DFT results

Task: estimate the BEEF-vdW result for a (100) slab of orthorhombic Pt$_5$Cu$_2$Ga (space group No. 55) (d$_{slab}$ = 5.4 Å) (remark: doubtful: it includes the strain energy of another functional's geometry).
Answer: specific surface energy 1.74 J/m²

Q: What does r²SCAN give for a titanium-for-manganese substitution in trigonal V$_3$MnGa$_2$C$_2$ (space group No. 156) (1 of 4 replaced)?
A: The a is 2.924 Å, the c-axis lattice parameter is 12.79 Å, the average of the 3 shortest interatomic distances from the doping site is 2.068 Å and the ΔV/V (per-atom volumes) is 0.893 %.

Task: estimate the PBEsol+SOC result for a (100) slab of monoclinic Fe$_2$Pd$_8$Al (space group No. 12) (d$_{slab}$ = 6.6 Å).
Answer: density of states N(E) averaged over approximately E$_F$ ± 0.2 eV 0.738 states/eV per atom, highest spin magnetic moment among all atomic sites 3.310 μB and highest atom-resolved orbital moment m$_L$ in absolute value 0.089 μB

Task: estimate the r²SCAN result for a (100) slab of tetragonal FeIr$_2$Rh (space group No. 119) (d$_{slab}$ = 3.8 Å).
Answer: total magnetic moment per atom 1.02 μ_B/atom